[r²SCAN+rVV10] freestanding HfO2 membrane with (001) faces and 4 cation layers, derived from the polar oIII polymorph (Pca2_1), polar axis c, 1×2 cell, with 1 × (O²⁻ added on the positive face and O²⁻ taken off on the negative face) per 52 Å² cell, faces named by its polarization as cut (remark: not checked against measurements; the film left that phase as it relaxed, and what it became depends on the search): layer-averaged bond length for cation layer 1 (layer 1 at the positive polar face) = 2.028 Å, layer-averaged bond length for cation layer 2 (layer 1 at the positive polar face) = 2.119 Å, layer-averaged bond length for cation layer 3 (layer 1 at the positive polar face) = 2.119 Å, layer-averaged bond length for cation layer 4 (layer 1 at the positive polar face) = 2.039 Å
[r²SCAN+rVV10] unsupported (011) nanosheet comprising 8 cationic layers of m-ZrO2 (P21/c), in-plane lattice relaxed, with areas as cut, bare (remark: not checked against measurements): average bond length in cation layer 1 from the surface (averaged over both surfaces) = 2.077 Å, average bond length in cation layer 2 from the surface (averaged over both surfaces) = 2.133 Å, average bond length in cation layer 3 from the surface (averaged over both surfaces) = 2.143 Å, average bond length in cation layer 4 from the surface (averaged over both surfaces) = 2.145 Å